Simulation summary

a MnKSb(1 0 0) slab (P4/nmm) (thickness t = 11.4 Å) was studied in r²SCAN (remark: not the ground state), where its work function equals 2.85 eV.

Within vdW-DF3-opt2, ordered Zr0.5Ti0.5GeO4 (I-4) is found to have an energy of mixing from ZrGeO4 and TiGeO4 in the I41/a structure of 16.01 meV/atom.

Within r²SCAN, a NiCs2Br5(1 0 0) slab (I4mm) (thickness t = 18.8 Å) is found to have an ionization potential of 6.29 eV.

Within r²SCAN, Au9Mg2 (C2/m) is found to have a shortest distance between two atoms of 2.858 Å.

Within r²SCAN, a substitutional boron atom in carbon (P6/mmm) (1 of 36 replaced) (remark: doubtful) is found to have a net spin moment of the cell of 0.194 μB and a largest spin moment on one atom of 0.016 μB.

an AuRh2La2(1 0 0) slab (P4/mbm) (thickness t = 7.4 Å) was studied in HSE06, where its density of states within about 0.2 eV of the Fermi level equals 0.521 states/eV per atom.

Sc substituting for Hf in HfTa5C6 (P-3m1) (1 in 4) was studied in r²SCAN, where its density of states within about 0.4 eV of the Fermi level equals 0.285 states/eV per atom.

Within r²SCAN, Rh4RuV (P2/m) is found to have a density of states within about 0.4 eV of the Fermi level of 0.981 states/eV per atom, a shear modulus (Hill average) of 153.9 GPa, a Young's modulus (Hill average) of 390.1 GPa, a Poisson's ratio (Hill average) of 0.267, a longitudinal speed of sound in a polycrystal of 6.484 km/s and a transverse speed of sound in a polycrystal of 3.655 km/s.

Within r²SCAN, rhodium-site silver in InRh2Fe (Fm-3m) (1 of 16 replaced) is found to have a density of states within about 0.4 eV of the Fermi level of 0.728 states/eV per atom, a spin polarisation near the Fermi level of -52.41 %, a net spin moment of the cell of 36.5 μB and a largest spin moment on one atom of 3.510 μB.

Zirconium-site scandium (site 2 of 4) in V3Zr4N7 (R3m) (25% Sc doping) was studied in SOGGA11, where its density of states within about 0.4 eV of the Fermi level equals 0.529 states/eV per atom.

A 2D form of CdAg2P2S6 (C2/c) (1L) was studied in r2SCAN+D3(BJ), where its cleavage energy equals 0.35 J/m2.

Titanium-site cobalt in H-phase AlTi2N (1 of 16 replaced) was studied in LDA (remark: doubtful: it includes the strain energy of another functional's geometry), where its substitution energy equals 2.79 eV.

a Ta2Se3(1 1 0) slab (P21/m) (thickness t = 5.9 Å) was studied in LDA, where its electron affinity equals 4.56 eV.

Within PBEsol, germanium-site boron (site 2 of 2) in ordered Sn0.25Ge0.75O2 (C2) (1 of 6 replaced) is found to have a net spin moment of the cell of 1 μB and a largest spin moment on one atom of 0.234 μB.

Within rev-vdW-DF2, a (001) film of In2HfO5 (about 11 Å thick (on the ordered crystal's own axes)) is found to have an ionization potential of 6.37 eV.

Hf3N (P6322) was studied in HSE06, where its calculated band gap equals 0.00 eV.

Within WC, a (001) surface slab of Pb3S2Br2 (approximately 8 Å thick, indexed in the unit cell of the ordered structure) is found to have a calculated smallest direct gap of 1.681 eV.

Within HSE06, Nb2AlW12 (I4/m) is found to have a density of states within about 0.4 eV of the Fermi level of 0.479 states/eV per atom and an energy of mixing from AlW4 and NbW4 in the I4/m structure of 32.68 meV/atom.

Within HSE06, Ni2PtCo2 (I4/mmm) (remark: doubtful: it includes the strain energy of another functional's geometry) is found to have a formation energy of -0.06 eV/atom.

A neutral copper vacancy in CuPt6Cr (Fm-3m) (calculated in a cell of 32 atoms) was studied in r²SCAN, where its density of states within about 0.4 eV of the Fermi level equals 1.037 states/eV per atom, its spin polarisation near the Fermi level equals 14.66 % and its largest spin moment on one atom equals 3.327 μB.

Ge2BiGaTe5 (R3m) was studied in LDA, where its elastic constant C33 equals 50.98 GPa, its elastic constant C44 equals 11.69 GPa and its Poisson's ratio (Hill average) equals 0.335.

Within PET-OMat-S (machine-learned potential), a ScMg4Se5(1 0 0) slab (I4/mmm) (thickness t = 7.7 Å) is found to have a surface energy of 0.65 J/m2.

Arsenic-site silicon (next to 3 Hf and 3 Mn) in HfMnAs2 (P-3m1) (1 of 16 replaced) was studied in r²SCAN (remark: doubtful), where its net spin moment of the cell equals 32.94 μB.

Within PBEsol, Ir4Cu3Ni (Fmm2) is found to have a density of states within about 0.4 eV of the Fermi level of 1.005 states/eV per atom and an energy of mixing from IrNi and IrCu in the Pmmn structure of 8.051 meV/atom.